DFT results

- a-InZnO (In:Zn = 2:1), In atom (with a share of the trapped electrons; neighbours O at 2.20, 2.21, 2.27, 2.30 and 2.32 Å; nearest metal Zn at 2.91 Å; 2.67 Å from the defect) at interstitial H (charge -1; as a hydroxyl; nearest metals Zn at 2.3 Å, Zn at 2.5 Å, In at 2.7 Å, In at 2.9 Å and In at 2.9 Å): LAK on r2SCAN geometries (remark: such values missed their lab check, which had only other elements; a learned potential made the glass; it may ionize in a larger cell; metals trap two of the electrons, and in HSE06 such forms are almost never as stable as charge +1; includes a lasting rearrangement of the glass) ¹¹⁵In C_Q 151 MHz, quadrupole asymmetry parameter η 0.56
- amorphous InGaZnO_x (In/Ga/Zn molar ratio 1/2/1), In atom (bonded to 5 O at 2.05 to 2.26 Å), pristine, quenched model 2: LAK on r2SCAN geometries (remark: such values missed their lab check, which had only other elements; a learned potential made the glass) ¹¹⁵In C_Q -266 MHz
- melt-quenched amorphous InGaZnO<sub>4</sub> (quench rate 3 K/ps), In atom (with a share of the trapped electrons; neighbours O at 2.18, 2.24, 2.40, 2.44 and 2.44 Å; nearest metal Ga at 2.64 Å; 4.46 Å from the defect) at interstitial H (charge -1; as a hydroxyl; nearest metals Ga at 2.4 Å, Zn at 2.6 Å, Ga at 2.6 Å, In at 2.7 Å and In at 2.9 Å): LAK on r2SCAN geometries (remark: such values missed their lab check, which had only other elements; a learned potential made the glass; metals trap two of the electrons, and in HSE06 such forms are almost never as stable as charge +1; includes a lasting rearrangement of the glass) ¹¹⁵In C_Q -399 MHz, quadrupole asymmetry parameter η 0.17
- a-InZnO (In:Zn = 1:1), In atom (neighbours O at 2.04, 2.09, 2.31 and 2.37 Å; H at 1.70 Å; nearest metal Zn at 3.14 Å; 1.7 Å from the defect) at an O vacancy holding one H (charge -1; as H on metal; the missing O was bonded to 4 In; nearest metals In at 1.9 Å, In at 2.1 Å, In at 2.3 Å, In at 2.6 Å and Zn at 3.1 Å): HSE06 on r2SCAN geometries (remark: such values missed their lab check, which had only other elements; a learned potential made the glass; it may ionize in a larger cell; metals trap two of the electrons, and in HSE06 such forms are almost never as stable as charge +1) ¹¹⁵In C_Q -518 MHz, quadrupole asymmetry parameter η 0.32
- a-InGaO (In:Ga = 3:1), In atom (bonded to 5 O; to 6 O without the defect; 3.42 Å from the defect) at interstitial H (charge -1; as a hydroxyl; nearest metals Ga at 2.5 Å, In at 2.6 Å, In at 2.9 Å, Ga at 3.0 Å and In at 3.1 Å): r²SCAN (remark: such values missed their lab check, which had only other elements; a learned potential made the glass; metals trap two of the electrons, and in HSE06 such forms are almost never as stable as charge +1) ¹¹⁵In C_Q -232 MHz, quadrupole asymmetry parameter η 0.36
- amorphous InGaZnO_x (In/Ga/Zn molar ratio 2/2/1), In atom (neighbours O at 2.10, 2.12, 2.13 and 2.19 Å; H at 1.81 Å; nearest metal Zn at 3.11 Å; 1.81 Å from the defect) at interstitial H (charge -1; as H on metal; nearest metals In at 1.8 Å, Ga at 1.9 Å, Zn at 3.3 Å, In at 3.4 Å and In at 3.4 Å): HSE06 on r2SCAN geometries (remark: such values missed their lab check, which had only other elements; a learned potential made the glass; usually not the lowest form at this charge; includes a lasting rearrangement of the glass; the sign means little, as η is near 1) ¹¹⁵In C_Q -70 MHz, quadrupole asymmetry parameter η 0.91
- amorphous-phase In<sub>2</sub>O<sub>3</sub>, In atom (bonded to 5 O at 2.06 to 2.28 Å) (the lower in coupling of 2 such), pristine, quenched model 4: r²SCAN (remark: such values missed their lab check, which had only other elements; a learned potential made the glass) ¹¹⁵In C_Q -92 MHz, quadrupole asymmetry parameter η 0.84
- amorphous In-Ga-Zn oxide (In:Ga:Zn = 10:1:1), In atom (bonded to 6 O at 2.09 to 2.44 Å), defect-free, quenched sample 1: r²SCAN (remark: such values missed their lab check, which had only other elements; a learned potential made the glass) ¹¹⁵In C_Q 262 MHz, quadrupole asymmetry parameter η 0.76
- amorphous InGaZnO_x (In/Ga/Zn molar ratio 3/2/1), In atom (with a share of the trapped electrons; neighbours O at 2.13, 2.17 and 2.18 Å; nearest metal In at 2.87 Å; 2.81 Å from the defect) at interstitial H (charge -1; as a hydroxyl; nearest metals Zn at 2.5 Å, Ga at 2.5 Å, In at 2.7 Å, In at 2.8 Å and Ga at 3.0 Å): r²SCAN (remark: such values missed their lab check, which had only other elements; a learned potential made the glass; metals trap two of the electrons, and in HSE06 such forms are almost never as stable as charge +1; the sign means little, as η is near 1) ¹¹⁵In C_Q -234 MHz, quadrupole asymmetry parameter η 0.90
- amorphous In-Ga-Zn oxide (In:Ga:Zn = 3:1:2), In atom (bonded to 5 O at 2.08 to 2.19 Å), defect-free, quenched sample 6: r2SCAN with semicore states (remark: such values missed their lab check, which had only other elements; a learned potential made the glass) ¹¹⁵In C_Q 144 MHz
- amorphous In-Ga-Zn oxide (In:Ga:Zn = 3:1:1), In atom (bonded to 5 O; 3.54 Å from the defect) at an O vacancy (charge 0; the missing O was bonded to 2 In and 1 Zn; nearest metals In at 1.3 Å, In at 2.2 Å, Zn at 2.8 Å, Ga at 3.2 Å and In at 3.5 Å): LAK on r2SCAN geometries (remark: such values missed their lab check, which had only other elements; a learned potential made the glass; includes a lasting rearrangement of the glass) ¹¹⁵In C_Q 251 MHz
- amorphous In-Ga-Zn oxide (In:Ga:Zn = 4:1:1), In atom (bonded to 5 O; 2.57 Å from the defect) at an O vacancy (charge +2; the missing O was bonded to 4 In; nearest metals In at 2.3 Å, In at 2.3 Å, In at 2.5 Å, In at 2.6 Å and Ga at 3.7 Å): r²SCAN (remark: such values missed their lab check, which had only other elements; a learned potential made the glass) ¹¹⁵In C_Q 275 MHz, quadrupole asymmetry parameter η 0.80
- a-InZnO (In:Zn = 5:1), In atom (bonded to 5 O; 3.08 Å from the defect) at an O vacancy (charge 0; the missing O was bonded to 3 In; nearest metals In at 1.9 Å, In at 2.5 Å, In at 2.5 Å, In at 3.1 Å and In at 3.3 Å): LAK on r2SCAN geometries (remark: such values missed their lab check, which had only other elements; a learned potential made the glass; it may ionize in a larger cell) ¹¹⁵In C_Q 206 MHz
- amorphous InGaZnO_x (In/Ga/Zn molar ratio 2/3/1), In atom (bonded to 6 O; 3.51 Å from the defect) at an O vacancy (charge 0; the missing O was bonded to 1 In and 2 Ga; nearest metals In at 1.4 Å, Ga at 2.0 Å, Ga at 2.5 Å, Zn at 3.5 Å and Ga at 3.5 Å): LAK on r2SCAN geometries (remark: such values missed their lab check, which had only other elements; a learned potential made the glass) ¹¹⁵In C_Q 117 MHz
- amorphous In-Ga-Zn oxide (In:Ga:Zn = 1:1:2), In atom (bonded to 6 O; 2.44 Å from the defect) at an O vacancy (charge +2; the missing O was bonded to 2 In and 2 Zn; nearest metals Zn at 2.0 Å, In at 2.4 Å, In at 2.4 Å, Zn at 3.0 Å and Ga at 3.4 Å): HSE06 on r2SCAN geometries (remark: such values missed their lab check, which had only other elements; a learned potential made the glass; includes a lasting rearrangement of the glass) ¹¹⁵In C_Q -275 MHz
- amorphous In-Ga-Zn oxide (In:Ga:Zn = 5:1:3), In atom (bonded to 6 O; 3.67 Å from the defect) at interstitial H (charge -1; as H on metal; nearest metals In at 2.0 Å, In at 2.0 Å, Zn at 2.4 Å, Zn at 2.8 Å and In at 3.6 Å): HSE06 on r2SCAN geometries (remark: such values missed their lab check, which had only other elements; a learned potential made the glass; usually not the lowest form at this charge) ¹¹⁵In C_Q -64 MHz